Computed values

Task: estimate the optB88-vdW result for the (100) facet of Sc5SiSe4 (I4/m, tetragonal) (17.1 Å thick film).
Answer: work function Φ 3.4 eV

Q: What does GGA-PBEsol give for the (010) surface of PdCu4 (C2/m) (5.5 Å film)?
A: The calculated E_gap is 0.0 eV.

Q: What does r2SCAN+rVV10 give for the (10-11) facet of Co3Al4 (R-3m, rhombohedral) (10.2 Å thick film)?
A: The electronic DOS in a window of about ±0.2 eV centered on the Fermi energy is 0.543 states/eV per atom, the spin polarization around the Fermi energy is -26.55 % and the largest atomic spin magnetic moment is 1.319 μB.

Task: estimate the rMS-RPBEl result for Ca_Li in LiNbO2 (lithium niobite) (P6_3/mmc, hexagonal) (substitution level 1/8).
Answer: substitutional energy 1.9 eV